Formula; System; Theory; Remark; Result
adsorbate-free Ir (111) facet; C atom (bonded to 3 H and Al, and to Ir of the surface) of intact adsorbed AlMeCl2, coverage = 0.98/nm2; PBEsol ΔSCF on r2SCAN+rVV10 geometries; not checked against measurements; core-level C 1s binding-energy shift (relative to C bonded to 3 H and Al in gaseous AlMeCl2, after adding the adsorbate-free surface's work function) -1.17 eV
SiO2 (amorphous, dried, strained and exposed Si, free OH: 1.4/nm²); C atom (bonded to 3 H and C) of intact adsorbed MeCHO, coverage = 0.69/nm2; r2SCAN ΔSCF on r2SCAN+rVV10 geometries; "not checked against measurements; one small patch, and a learned potential made the glass; the surface is metastable, as it has a lower form; at best metastable, as a reacted form is lower; less sure, as electrons probably drifted into a level that the hole pulls down"; "core-level C 1s binding-energy shift (relative to C bonded to 3 H and C in gaseous MeCHO) 0.55 eV; final-state (screening) part of the C 1s shift (relative to C bonded to 3 H and C in gaseous MeCHO) -0.93 eV"
diamond (C); oxygen on a lattice site adjacent to oxygen on a lattice site, charge +2, atom: C with 3 C at 1.51 to 1.53 Å and 1 O at 1.53 Å, 1.5 Å from the defect; r2SCAN ΔSCF; such values missed their lab check; "EB(C 1s) − EB(C 1s, perfect crystal) 3.44 eV; initial-state term of ΔEB(C 1s) (defective minus perfect crystal) 3.43 eV; screening contribution to the C 1s binding-energy shift with respect to the pristine crystal 0.01 eV"
(111)-oriented CoSi2 with a bare surface ending in the atomic planes Si, Co, Si; "C atom (in CO; bonded to O, and to Co of the surface) of reacted Co(CO)3(NO) (split into C2CoNO3 (on Co and Si) and CO (on Co)), coverage = 0.91/nm2"; RPBE ΔSCF on r2SCAN+rVV10 geometries; "not checked against measurements; other products may be lower"; XPS chemical shift of C 1s vs. C bonded to O and Co in the free Co(CO)3(NO) molecule, corrected by adding the adsorbate-free surface's work function -2.62 eV
β-Si3N4(0001) (6.0 NH2/nm², 6.0 NH/nm²); "C atom (in C2H9N2Si; bonded to 3 H and N; one of 2 alike) of the adsorbed product of the step N-SiH(NMe2)2* + NH3 → N-SiH(NH2)(NMe2)* + HNMe2 (earlier: SiH(NMe2)3 binds at N-H and loses NMe2 as HNMe2), coverage = 0.67/nm2"; PBEsol ΔSCF on r2SCAN+rVV10 geometries; "not checked against measurements; the product may have lower forms"; ΔBE(C 1s) vs. C bonded to 3 H and N in SiH(NMe2)3(g) -1.17 eV
bare Si(100), with buckled dimers (p(2×2)); "C atom (bonded to 3 H and C; one of 3 alike) of intact adsorbed tBuNH2, coverage 0.85 per nm²"; HSE06 ΔSCF on r2SCAN+rVV10 geometries; not checked against measurements; core-level C 1s binding-energy shift (relative to C bonded to 3 H and C in gaseous tBuNH2) -0.11 eV
bare Pnma-NiSi(010) (shortest cell edge along b); C atom (bonded to 2 H, O and C) of intact adsorbed EtOH, coverage = 0.89/nm2; PBEsol ΔSCF on r2SCAN+rVV10 geometries; "not checked against measurements; the thin slab distorts; the surface is metastable, as it has a lower form"; core-level C 1s binding-energy shift (relative to C bonded to 2 H, O and C in gaseous EtOH, after adding the adsorbate-free surface's work function) -0.68 eV
bare monoclinic HfO2(-111); "C atom (in C4H12NSi; bonded to 3 H and Si; one of 2 alike) of reacted SiMe2(NMe2)2 (split into C4H12NSi (on Hf and O) and C2H6N (on Hf)), coverage 0.76 per nm²"; r2SCAN ΔSCF on r2SCAN+rVV10 geometries; "not checked against measurements; other products may be lower"; "carbon 1s core-level shift (CLS) vs. the C atom with 3 H and one Si as nearest neighbours in the free SiMe2(NMe2)2 molecule 0.32 eV; initial-state C 1s binding-energy shift vs. C bound to 3 H and Si in gas-phase bis(dimethylamino)dimethylsilane 1.25 eV; relaxation part of the C 1s BE shift with respect to C bonded to 3 H and one Si in gas-phase BDMADMS -0.93 eV"
adsorbate-free Ru (0001) facet; C atom (bonded to 2 O and C) of intact adsorbed tBuCOOH, coverage = 0.99/nm2; RPBE ΔSCF on r2SCAN+rVV10 geometries; not checked against measurements; core-level C 1s binding-energy shift (relative to C bonded to 2 O and C in gaseous tBuCOOH, after adding the adsorbate-free surface's work function) -2.26 eV
clean m-ZrO2(-111); "C atom (bonded to 3 H and Si; one of 3 alike) of intact adsorbed SiMe3Cl, coverage = 0.75/nm2"; HSE06 ΔSCF on r2SCAN+rVV10 geometries; "not checked against measurements; at best metastable, as a reacted form is lower"; shift of the carbon 1s binding energy from that of carbon bonded to 3 H and one Si in trimethylsilyl chloride vapour 0.04 eV
0.5 ML O(3-fold hollow)/Mo(110)-(2×1); "C atom (bonded to 2 H and 2 C; 1.7 Å above the adsorbate-free surface's top heavy atom) of intact adsorbed 3-hexyne, coverage = 0.89/nm2"; r2SCAN ΔSCF on r2SCAN+rVV10 geometries; "not checked against measurements; a bond of the surface opens"; "core-level C 1s binding-energy shift (relative to C bonded to 2 H and 2 C in gaseous hexyne, after adding the adsorbate-free surface's work function) -1.69 eV; initial-state part of the C 1s shift (relative to C bonded to 2 H and 2 C in gaseous hexyne, after adding the adsorbate-free surface's work function) 0.83 eV; final-state (screening) part of the C 1s shift (relative to C bonded to 2 H and 2 C in gaseous hexyne, after adding the adsorbate-free surface's work function) -2.52 eV"
adsorbate-free Pt (111) facet; "C atom (in C8H10O2Ru; bonded to 2 H, C and Ru; one of 2 alike) of the adsorbed product of the step Ru(dmbd)(CO)3 → Ru(dmbd)(CO)2* + CO* (dmbd = 2,3-dimethylbutadiene), coverage = 0.94/nm2"; RPBE ΔSCF on r2SCAN+rVV10 geometries; "not checked against measurements; the program warned about the relaxation's electronic state; the product may have lower forms"; core-level C 1s binding-energy shift (relative to C bonded to 2 H, C and Ru in gaseous Ru(dmbd)(CO)3, after adding the adsorbate-free surface's work function) -0.87 eV